DFT results

1. CuPt-ordered AlGaAs2: r²SCAN, under hydrostatic pressure hydrostatic bulk modulus 74 GPa